Calculated properties

a (100)-oriented NiAgSrAs2 surface (space group No. 119) (slab thickness = 8.5 Å) was studied in PET-OMat-S (machine-learned potential), where its surface energy per unit area equals 0.6 J/m^2. Within PBEsol, a (11-20) slab of moncheite (platinum ditelluride) (slab thickness = 10.1 Å) is found to have a surface energy per unit area of 0.9 J/m^2. a (11-20)-oriented ZnHgO2 surface (space group No. 156) (slab thickness = 6.8 Å) was studied in PBE, where its surface energy per unit area equals 0.3 J/m^2. The (110) surface of rock-salt TiN (space group Fm-3m) (7.4 Å film) was studied in r2SCAN, where its surface energy per unit area equals 3.0 J/m^2. Within PET-MAD-S 1.6 (machine-learned potential), a (110)-oriented divanadium nitride surface (space group No. 141) (slab thickness = 5.6 Å) is found to have a surface energy per unit area of 3.1 J/m^2. Within PBEsol, a (10-10)-oriented Zr2HfN3 surface (space group No. 164) (slab thickness = 8.3 Å) is found to have a surface energy per unit area of 2.9 J/m^2. Within PBEsol, the (100) surface of Ni2Cu5 (space group C2/m) (4.1 Å film) is found to have a surface energy per unit area of 2.1 J/m^2. Within PET-MAD-S 1.6 (machine-learned potential), a (010)-oriented GaIn2PAs2 surface (space group No. 8) (slab thickness = 8.3 Å) is found to have a surface energy per unit area of 0.6 J/m^2.